Simulation summary

ωB97X-D3(BJ) predicts that gaseous SbH2F⁻ (doublet, anion of: fluorodihydridoantimony) has a highest Hirshfeld spin population on one H atom of 0.07 and a Hirshfeld spin population on the F atom of 0.11.